{"formula": "amorphous InGaZnO4 (cooled at 270 K/ps)", "case": "O atom (bonded to 1 Ga and 2 Zn; 3.45 Å from the defect) at an O vacancy holding one H (charge +1; as H on metal; the missing O was bonded to 1 Ga and 3 Zn; nearest metals Ga at 1.8 Å, Zn at 2.1 Å, Zn at 2.3 Å, Zn at 2.8 Å and Zn at 2.9 Å)", "xc": "LAK on r²SCAN geometries", "remark": "such values missed their lab check; a learned potential made the glass", "quadrupole coupling C_Q of ¹⁷O [MHz]": 3.72}
{"formula": "non-crystalline In-Zn oxide of metal composition In:Zn = 1:3", "case": "O atom (bonded to 2 In and 1 Zn; to 2 In and 2 Zn without the defect; 3.44 Å from the defect) at interstitial H (charge -1; as a hydroxyl; nearest metals Zn at 2.2 Å, Zn at 2.4 Å, Zn at 2.4 Å, In at 2.6 Å and Zn at 2.7 Å)", "xc": "HSE06 on r²SCAN geometries", "remark": "such values missed their lab check; a learned potential made the glass; it may ionize in a larger cell; metals trap two of the electrons, and in HSE06 such forms are almost never as stable as charge +1; includes a lasting rearrangement of the glass; the sign means little, as η is near 1", "quadrupole coupling C_Q of ¹⁷O [MHz]": -1.09}
{"formula": "amorphous In-Ga-Zn oxide (In:Ga:Zn = 2:1:1)", "case": "O atom (bonded to 3 In; to 4 In without the defect; 2.91 Å from the defect) at an O vacancy (charge +2; the missing O was bonded to 2 In and 1 Ga; nearest metals In at 2.3 Å, Ga at 2.4 Å, In at 2.4 Å, In at 2.7 Å and Ga at 3.5 Å)", "xc": "DFT (r2SCAN)", "remark": "such values missed their lab check; a learned potential made the glass; includes a lasting rearrangement of the glass", "quadrupole coupling C_Q of ¹⁷O [MHz]": 4.08, "field-gradient asymmetry η": 0.53}
{"formula": "amorphous phase of In-Ga-Zn-O with 2:2:1 cation stoichiometry", "case": "O atom (bonded to 3 Ga at 1.85 to 1.99 Å) (the higher in coupling of 2 such), defect-free, quenched sample 7", "xc": "DFT (r2SCAN)", "remark": "such values missed their lab check; a learned potential made the glass", "quadrupole coupling C_Q of ¹⁷O [MHz]": 5.71, "field-gradient asymmetry η": 0.43}